Calculated properties

- amorphous In-Ga-Zn oxide (In:Ga:Zn = 1:3:6), Ga atom (bonded to 4 O; 3.54 Å from the defect) at an O vacancy with one H 3.7 Å away (charge -1; as H on metal; the missing O was bonded to 1 Ga and 3 Zn; the metals nearest to the vacant site are Ga at 1.3 Å, Ga at 1.7 Å, Zn at 2.3 Å, Zn at 3.3 Å and Zn at 3.4 Å): LAK on r2SCAN geometries (remark: such values missed their lab check; a learned potential made the glass; metals trap two of the electrons, and in HSE06 such forms are almost never as stable as charge +1; the sign means little, as η is near 1) C_Q(⁷¹Ga) -13.6 MHz
- a-GaZnO (Ga:Zn = 1:1), Ga atom (neighbours O at 1.84, 1.85 and 1.93 Å; H at 1.71 Å; nearest metal Ga at 2.86 Å; 1.71 Å from the defect) at an O vacancy holding two H (charge +2; as one H on metal and a hydroxyl; the missing O was bonded to 2 Ga and 1 Zn; nearest metals Ga at 1.9 Å, Ga at 1.9 Å, Ga at 3.5 Å, Zn at 3.8 Å and Ga at 3.8 Å): HSE06 on r2SCAN geometries (remark: such values missed their lab check; a learned potential made the glass; includes a lasting rearrangement of the glass) C_Q(⁷¹Ga) -22.8 MHz, EFG asymmetry parameter η 0.57
- amorphous form of Ga2O3, Ga atom (bonded to 5 O; 3.43 Å from the defect) at interstitial H (charge -1; as H on metal; nearest metals Ga at 1.6 Å, Ga at 1.8 Å, Ga at 2.8 Å, Ga at 2.9 Å and Ga at 3.0 Å): HSE06 on r2SCAN geometries (remark: such values missed their lab check; a learned potential made the glass; usually not the lowest form at this charge) C_Q(⁷¹Ga) -15.9 MHz
- a-GaZnO (Ga:Zn = 5:1), Ga atom (bonded to 5 O; 3.17 Å from the defect) at interstitial H (charge -1; as a hydroxyl; nearest metals Ga at 2.3 Å, Ga at 2.6 Å, Ga at 2.7 Å, Zn at 3.0 Å and Ga at 3.2 Å): r2SCAN (remark: such values missed their lab check; a learned potential made the glass; metals trap two of the electrons; includes a lasting rearrangement of the glass) C_Q(⁷¹Ga) 23.0 MHz, EFG asymmetry parameter η 0.47
- a-InGaO (In:Ga = 1:5), Ga atom (bonded to 4 O; 3.76 Å from the defect) at an O vacancy holding one H (charge +1; as H on metal; the missing O was bonded to 1 In and 2 Ga; nearest metals Ga at 1.7 Å, Ga at 1.8 Å, In at 2.6 Å, Ga at 3.3 Å and In at 3.7 Å): HSE06 on r2SCAN geometries (remark: such values missed their lab check; a learned potential made the glass) C_Q(⁷¹Ga) 16.5 MHz
- non-crystalline In–Ga–Zn oxide with [In]:[Ga]:[Zn] = 1:2:1, Ga atom (bonded to 5 O at 1.85 to 2.30 Å), defect-free, quenched sample 8: r2SCAN (remark: such values missed their lab check; a learned potential made the glass) C_Q(⁷¹Ga) 21.4 MHz, EFG asymmetry parameter η 0.79
- a-GaZnO (Ga:Zn = 1:2), Ga atom (bonded to 4 O; 3.98 Å from the defect) at an O vacancy (charge +2; the missing O was bonded to 1 Ga and 2 Zn; nearest metals Zn at 1.7 Å, Ga at 2.6 Å, Zn at 3.1 Å, Zn at 3.2 Å and Ga at 3.3 Å): HSE06 on r2SCAN geometries (remark: such values missed their lab check; a learned potential made the glass) C_Q(⁷¹Ga) 14.2 MHz
- non-crystalline In–Ga–Zn oxide with [In]:[Ga]:[Zn] = 2:3:1, Ga atom (bonded to 5 O; 3.68 Å from the defect) at an O vacancy holding one H (charge +1; as H on metal; the missing O was bonded to 1 In, 2 Ga and 1 Zn; nearest metals Ga at 2.0 Å, Zn at 2.1 Å, In at 2.3 Å, Ga at 2.4 Å and Ga at 3.4 Å): r2SCAN (remark: such values missed their lab check; a learned potential made the glass; includes a lasting rearrangement of the glass) C_Q(⁷¹Ga) 12.2 MHz, EFG asymmetry parameter η 0.86
- amorphous In-Ga oxide (In:Ga = 1:2), Ga atom (bonded to 4 O at 1.82 to 1.96 Å), defect-free, quenched sample 8: HSE06 on r2SCAN geometries (remark: such values missed their lab check; a learned potential made the glass) C_Q(⁷¹Ga) 26.0 MHz
- non-crystalline In–Ga–Zn oxide with [In]:[Ga]:[Zn] = 1:4:1, Ga atom (bonded to 5 O; 3.78 Å from the defect) at an O vacancy (charge 0; the missing O was bonded to 2 Ga and 1 Zn; nearest metals Ga at 1.6 Å, Zn at 1.7 Å, Ga at 2.2 Å, Ga at 2.6 Å and In at 3.3 Å): HSE06 on r2SCAN geometries (remark: such values missed their lab check; a learned potential made the glass) C_Q(⁷¹Ga) 15.1 MHz
- a-InGaO (In:Ga = 2:1), Ga atom (neighbours O at 1.85, 1.90 and 1.98 Å; H at 1.57 Å; nearest metal Ga at 3.10 Å; 1.57 Å from the defect) at interstitial H (charge -1; as H on metal; nearest metals Ga at 1.6 Å, In at 2.5 Å, In at 2.8 Å, In at 3.0 Å and Ga at 3.2 Å): LAK on r2SCAN geometries (remark: such values missed their lab check; a learned potential made the glass; usually not the lowest form at this charge; the sign means little, as η is near 1) C_Q(⁷¹Ga) 22.1 MHz, EFG asymmetry parameter η 0.98
- a-GaZnO (Ga:Zn = 2:1), Ga atom (bonded to 4 O; 3.98 Å from the defect) at interstitial H (charge -1; as a hydroxyl; nearest metals Ga at 2.4 Å, Zn at 2.5 Å, Zn at 2.7 Å, Ga at 3.2 Å and Ga at 3.2 Å): r2SCAN (remark: such values missed their lab check; a learned potential made the glass; metals trap two of the electrons) C_Q(⁷¹Ga) -8.0 MHz, EFG asymmetry parameter η 0.70